Simulation summary

| crystal | space group | system | theory | remark | result |
|---|---|---|---|---|---|
| KBaP | F-43m | - | HSE06 | - | cell parameter a 7.630 Å; density ρ 3.101 g/cc; mean NN distance 3.304 Å |
| F6 Mo1 Ra1 | #166 | - | HSE06 | - | maximum atom-resolved spin moment 1.738 μ_B |
| Ag1 Al5 Cu1 Pt1 | #99 | under uniaxial strain of +1.5% in the [001] direction, other dimensions fixed | EAM (force field) | doubtful: it relaxed to a cell whose proportions differ from the given one's by over 8% | strain energy 1.075 meV/atom; uniaxial stress (tension positive) 1.422 GPa |
| V2MoO8 | P1 | Cm order | r²SCAN | - | density ρ 3.798 g/cc; mean NN distance 1.711 Å |
| CrNb2AlC3 | R3m | on the lattice of TiNb2AlC3 | OFR2 | - | N(E) within ~0.2 eV of E_F 0.348 states/eV per atom; degree of spin polarisation around E_F -8.00 %; maximum atom-resolved spin moment 1.493 μ_B |
| RuIrNi2Al4 | Pmm2 | +0.75% biaxial strain in the (001) plane | PBEsol | doubtful: the k-mesh, or the interpolation on it, may be too coarse | N(E) within ~0.2 eV of E_F 0.438 states/eV per atom |
| Al4 As4 In1 Sb1 | #119 | +0.8% (001) biaxial strain | GFN1-xTB (tight binding) | - | strain energy 0.373 meV/atom; average in-plane stress (tensile positive) 0.314 GPa |
| As1 Mn3 | #63 | - | r²SCAN | not the ground state | magnetic moment 2.84 Bohr magnetons per atom |
| Cs4 O4 Rh1 | #12 | - | MACE-MPA-0 (machine-learned potential) | - | average volume per atom 25.9 A^3/atom |
| Nb1 Ni2 Ti1 Zn2 | #164 | +0.75% (0001) biaxial strain | r²SCAN | - | average volume per atom 13.5 A^3/atom |
| Ta4MoSi3C8 | P3m1 | - | HSE06 | - | N(E) within ~0.4 eV of E_F 0.309 states/eV per atom |
| La4Ni6Au2SiGe7 | I-42m | - | r²SCAN | - | density ρ 8.575 g/cc; mean NN distance 2.582 Å; cell parameter a 5.996 Å; c-axis length 19.80 Å; average of the 4 shortest interatomic distances from the Au site 2.556 Å |
| Ni3AgCu2Sb2 | R3m | - | PBEsol | - | N(E) within ~0.2 eV of E_F 0.520 states/eV per atom |
| Ta2Sn2S7Se | P3m1 | at 0.5 GPa | rVV10 | - | average volume per atom 21.9 A^3/atom |
| Te | #152 | [11-20]–[1-100] shear strain: +3.6% | MS-B86bl | - | strain energy 1.678 meV/atom; shear stress component 0.436 GPa |
| C2H2N2O | #62 | pressure: 4 GPa | r2SCAN+D3(BJ)-ATM | - | average volume per atom 9.1 A^3/atom |